First-principles data

With r²SCAN+rVV10, we obtain for the band of the bend of OH bonded to Ga and Mo (the higher in wavenumber of 2 such; one mode per cell) at the reacting site after the step O-H* + MoO2Cl2 → O-MoO2Cl* + HCl on amorphous InGaZnO4 slab bearing 6.9 OH per square nanometer of surface (cell area 1.2 nm²) (remark: not checked against measurements; one small patch, and a learned potential made the glass; the product may have lower forms) an infrared intensity (per cell, field normal to the surface) of 14 km/mol. With HISS, we obtain for a Ti substitutional on Mg (Ti_Mg) in magnesia (MgO) (spin state with total moment 1 μB for defect charge +1 and 2 μB for defect charge 0) (remark: this method missed its lab check) a transition level above valence band (+1/0) of 5.45 eV and a transition level below conduction band (+1/0) of 2.36 eV.